Simulation summary

With HSE06 hybrid DFT, we obtain for a Si dangling bond (backed by one Ge, one O and one Si) with added OH near the interface of SiO2 on Si0.5Ge0.5(001) strained to Si (located in Si0.5Ge0.5, interface 2 at a distance of 0.7 Å) (remark: one site in one model; shallow levels aren't counted; a lower structure may be missing) a stable charge state across the Si0.5Ge0.5 band gap of 0.00 e.